Simulation summary

| Formula | Space group | System | Method | Remark | Result |
|---|---|---|---|---|---|
| spinel cadmium chromium sulfide | - | - | DFT (LDA) | doubtful: it includes the strain energy of another functional's geometry | heat of formation -0.69 eV/atom |
| Cu1 S2 Zn1 | P3m1 | (0001) in-plane biaxial strain of +1% | WC | - | DOS within ~0.2 eV of EF 0.468 states/eV per atom; Fermi velocity averaged over the Fermi surface 3.958 10⁵ m/s |
| Mg2CdZnO4 | P4mm | - | SevenNet-l3i5 (machine-learned potential) | without LO-TO splitting | highest-frequency Γ mode without LO–TO splitting 542 cm-1 |
| Os1 S1 Sb1 | P21/c | under uniaxial strain of +3% in the [100] direction | DFT (LDA) | doubtful | direction-averaged hole mass mh (harmonic mean) 0.573 m_0 |